Computed values

a 3-atom Rh cluster on bare monoclinic HfO2(-111) (unreacted with the surface) was studied in r2SCAN+rVV10 (remark: this method missed its lab check), where its energy of the heaped or upright form less the flat-lying form equals 0.37 eV.

Within PBEsol, adsorbed Mg cluster of size n = 6 on Si(111) whose top Si atoms each carry one H (no reaction with the surface) (remark: the same calculation in r2SCAN+rVV10 missed its lab check; a larger cell may hold a lower, longer shape) is found to have an energy of the heaped or upright form less the flat-lying form of -0.14 eV.

Within PBEsol, a supported Au_4 cluster on bare TaC(100) (no reaction with the surface) (remark: the same calculation in r2SCAN+rVV10 missed its lab check; a larger cell may hold a lower, longer shape) is found to have an energy of the heaped or upright form less the flat-lying form of 0.20 eV.

Within r2SCAN+rVV10, a cluster of 5 W atoms on a MoTe2 monolayer (no reaction with the surface) (remark: this method missed its lab check; the program warned about an electronic state; the flat form isn't level) is found to have an energy of the heaped or upright form less the flat-lying form of -2.55 eV.

a supported Ru_5 cluster on bare GaN(10-10) (no reaction with the surface) was studied in rev-vdW-DF2 (remark: the same calculation in r2SCAN+rVV10 missed its lab check; a larger cell may hold a lower, longer shape), where its energy of the heaped or upright form less the flat-lying form equals 0.89 eV.

a supported Mo_6 cluster on bare TiC(100) (no reaction with the surface) was studied in r2SCAN+rVV10 (remark: this method missed its lab check), where its energy of the heaped or upright form less the flat-lying form equals 1.52 eV.

Within r2SCAN+rVV10, a 1T-PtSe2-monolayer-supported Ir3 cluster (no reaction with the surface) (remark: this method missed its lab check; rests on an intact structure that is metastable against reacting with the surface; the flat form isn't level) is found to have an energy of the heaped or upright form less the flat-lying form of -0.13 eV.

a cluster of 6 Sb atoms on a WSe2 monolayer (no reaction with the surface) was studied in r2SCAN+rVV10 (remark: this method missed its lab check; the flat form isn't level), where its energy of the heaped or upright form less the flat-lying form equals -1.90 eV.

Within r2SCAN+rVV10, a 6-atom Rh cluster on Mo(110) (unreacted with the surface) (remark: this method missed its lab check) is found to have an energy of the heaped or upright form less the flat-lying form of 2.91 eV.

Ni_2 on α-Al2O3(0001) with 15.3 μ-OH per nm² (hydroxylated surface) (no reaction with the surface) was studied in r2SCAN+rVV10 (remark: this method missed its lab check; may include a change of the surface itself), where its energy of the heaped or upright form less the flat-lying form equals -0.47 eV.

Within r2SCAN+rVV10, a 5-atom Al cluster on bare GaAs(110) (unreacted with the surface) (remark: this method missed its lab check; the flat form isn't level) is found to have an energy of the heaped or upright form less the flat-lying form of 0.74 eV.

Within r2SCAN+rVV10, homoepitaxial Co cluster of 6 atoms on Co(0001) (no reaction with the surface) (remark: this method missed its lab check; a larger cell may hold a lower, longer shape) is found to have an energy of the heaped or upright form less the flat-lying form of 1.08 eV.

Within HSE06+D3(BJ)//r2SCAN+rVV10, 6-atom Ta nanocluster on ML h-BN (no reaction with the surface) (remark: the same calculation in r2SCAN+rVV10 missed its lab check) is found to have an energy of the heaped or upright form less the flat-lying form of -1.86 eV.

Within r2SCAN+rVV10, Au_6 cluster adsorbed on Ti(0001) (no reaction with the surface) (remark: this method missed its lab check; the slab's magnetism may be an artefact) is found to have an energy of the heaped or upright form less the flat-lying form of 1.25 eV.

a 6-atom antimony cluster on the bare (001) face of β-Mo2N (no reaction with the surface) was studied in PBEsol (remark: the same calculation in r2SCAN+rVV10 missed its lab check), where its energy of the heaped or upright form less the flat-lying form equals 1.63 eV.

a supported Pt_5 cluster on bare ZrN(100) (no reaction with the surface) was studied in PBEsol (remark: the same calculation in r2SCAN+rVV10 missed its lab check; a larger cell may hold a lower, longer shape), where its energy of the heaped or upright form less the flat-lying form equals -0.52 eV.

Within r2SCAN+rVV10, a 3-atom Ru cluster on α-cristobalite SiO2(101) at 4.9 F nm⁻² (no reaction with the surface) (remark: this method missed its lab check; rests on an intact structure that is metastable against reacting with the surface) is found to have an energy of the heaped or upright form less the flat-lying form of -0.14 eV.

a 6-atom In cluster on Ru(0001), with a quarter layer of O in hcp hollows (2×2) (unreacted with the surface) was studied in r2SCAN+rVV10 (remark: this method missed its lab check; a larger cell may hold a lower, longer shape; the slab's magnetism may be an artefact), where its energy of the heaped or upright form less the flat-lying form equals 0.77 eV.

a 4-atom Sn cluster on bare tetragonal W2N(001), of the β-Mo2N type (unreacted with the surface) was studied in RPBE (remark: the same calculation in r2SCAN+rVV10 missed its lab check; the surface is metastable, as it has a lower form), where its energy of the heaped or upright form less the flat-lying form equals 0.96 eV.

Within HSE06+D3(BJ)//r2SCAN+rVV10, cluster of 6 Ta atoms on freestanding single-layer MoS2 with one S vacancy per 16 top-layer S sites (no reaction with the surface) (remark: the same calculation in r2SCAN+rVV10 missed its lab check; rests on an intact structure that is metastable against reacting with the surface; the flat form isn't level) is found to have an energy of the heaped or upright form less the flat-lying form of -1.44 eV.

Within PBEsol, a supported Au_5 cluster on bare MgO(100) (no reaction with the surface) (remark: the same calculation in r2SCAN+rVV10 missed its lab check; the program warned about an electronic state; the flat form isn't level) is found to have an energy of the heaped or upright form less the flat-lying form of -0.36 eV.

Within r2SCAN+rVV10, a 5-atom Ni cluster on bare θ-TaN(0001), ending in Ta (unreacted with the surface) (remark: this method missed its lab check; the slab's magnetism may be an artefact) is found to have an energy of the heaped or upright form less the flat-lying form of 1.90 eV.

a 4-atom In cluster on Ta(110) (unreacted with the surface) was studied in RPBE (remark: the same calculation in r2SCAN+rVV10 missed its lab check), where its energy of the heaped or upright form less the flat-lying form equals 0.43 eV.

Ir_2 on TiN(111) whose next N layer is fully replaced by NH (no reaction with the surface) was studied in r2SCAN+rVV10 (remark: this method missed its lab check; a lower flat form between the capping groups may have been missed; rests on an intact structure that is metastable against reacting with the surface; an idealized termination), where its energy of the heaped or upright form less the flat-lying form equals -1.48 eV.

Within rev-vdW-DF2, a cluster of 3 copper atoms on a bare (10-10)-oriented wurtzite ZnO substrate (no reaction with the surface) (remark: the same calculation in r2SCAN+rVV10 missed its lab check) is found to have an energy of the heaped or upright form less the flat-lying form of 0.38 eV.

a 4-atom Cu cluster on β-Si3N4(10-10) with 4.5 NH2 and 4.5 NH per nm² (no reaction with the surface) was studied in rev-vdW-DF2 (remark: the same calculation in r2SCAN+rVV10 missed its lab check; may include a change of the surface itself; an atom lies within the surface), where its energy of the heaped or upright form less the flat-lying form equals 0.14 eV.

a supported Ru_6 cluster on bare IrO2(110) (no reaction with the surface) was studied in RPBE (remark: the same calculation in r2SCAN+rVV10 missed its lab check; may include a change of the surface itself; the thin slab distorts), where its energy of the heaped or upright form less the flat-lying form equals -1.82 eV.

a 5-atom Rh cluster on bare WC(0001), ending in W (unreacted with the surface) was studied in RPBE (remark: the same calculation in r2SCAN+rVV10 missed its lab check; a larger cell may hold a lower, longer shape), where its energy of the heaped or upright form less the flat-lying form equals 2.66 eV.

Within HSE06+D3(BJ)//r2SCAN+rVV10, a 6-atom Mo cluster on bare AlN(10-10) (unreacted with the surface) (remark: the same calculation in r2SCAN+rVV10 missed its lab check; a larger cell may hold a lower, longer shape; the program warned about an electronic state; the flat form isn't level) is found to have an energy of the heaped or upright form less the flat-lying form of 1.01 eV.

a cluster of 4 Cu atoms on a WS2 monolayer (no reaction with the surface) was studied in rev-vdW-DF2 (remark: the same calculation in r2SCAN+rVV10 missed its lab check), where its energy of the heaped or upright form less the flat-lying form equals 0.00 eV.

a 1T-HfS2-monolayer-supported Ta4 cluster (no reaction with the surface) was studied in HSE06+D3(BJ)//r2SCAN+rVV10 (remark: the same calculation in r2SCAN+rVV10 missed its lab check; rests on an intact structure that is metastable against reacting with the surface; the program warned about an electronic state; the flat form isn't level), where its energy of the heaped or upright form less the flat-lying form equals -0.15 eV.

a supported Ni_3 cluster on bare NiAl(110) (no reaction with the surface) was studied in r2SCAN+rVV10 (remark: this method missed its lab check), where its energy of the heaped or upright form less the flat-lying form equals 1.98 eV.